First-principles data

At the r²SCAN level, monoclinic Ga4Ni3PdPt4 (No. 8) shows a mean distance from the Ga site to its 9 nearest neighbours of 2.615 Å.

According to r²SCAN, Sc2CoGaGe (C2/m) has a mean distance from the Ga site to its 9 nearest neighbours of 2.718 Å.